* H-precovered InN(0001̄), reaction site excepted, reaction C2H5* → C2H5(g) (desorption of a radical) at a surface N atom, H adatoms at 0.75 per surface atom, one of them on an adjacent N, 1.30 nm² cell: HSE06-D3(BJ)//r²SCAN+rVV10 (remark: not checked against measurements) energy of desorption 3.84 eV
* otherwise clean InAs(110) surface, reaction H* → H(g) (desorption of a radical) at a surface In atom, adjacent to a bare arsenic site, in-plane cell area 1.57 nm²: HSE06-D3(BJ)//r²SCAN+rVV10 (remark: not checked against measurements) energy of desorption 1.28 eV